Computed values

Zr6PtBi2 in P-62m
functional: r2SCAN meta-GGA
volume per atom: 23 Å³/atom

K4Ce3InS8 in R-3m
functional: r²SCAN+rVV10
Ce atomic magnetic moment μ(Ce): 0.95 Bohr magnetons

SrCu4TiO(PO4)4 in P4212
functional: r2SCAN meta-GGA
second-order elastic constant C11: 181 GPa
second-order elastic constant C12: 21.6 GPa
second-order elastic constant C13: 54.3 GPa
second-order elastic constant C33: 131 GPa
second-order elastic constant C44: 24.3 GPa
second-order elastic constant C66: 51.1 GPa

Na2U2ZrS6 in C2/m
functional: r2SCAN meta-GGA
average Bader volume per Na atom: 9.6 Å³
average Bader volume per U atom: 20.7 Å³
average Bader volume per Zr atom: 13.3 Å³
average Bader volume per S atom: 32.5 Å³

C15H17AuBrN5 in P-1
functional: r²SCAN+rVV10 shifted to the HSE06 gap
refractive index in the long-wavelength limit: 1.77
ε_inf: 3.14
index of refraction n for 589 nm light: 1.82
long-wavelength refractive-index anisotropy: 0.149
589 nm birefringence: 0.163
Abbe's number: 23

ScV2O4 in I41/amd
functional: r²SCAN+U
avg. Bader charge (Sc): 2.03 e
avg. Bader charge (V): 1.76 e
avg. Bader charge (O): -1.38 e

LuNiGe3 in Cmmm
functional: r2SCAN meta-GGA
number of 4s electrons per germanium atom in filled states: 1.3
barycentre of the filled part of the Ge 4s band referenced to the Fermi energy: -9.35 eV
number of 4p electrons per germanium atom in filled states: 2.8
barycentre of the filled part of the Ge 4p band referenced to the Fermi energy: -4.01 eV

Sc5Co4Pt in P4/mmm
functional: r2SCAN meta-GGA
bulk modulus B: 108 GPa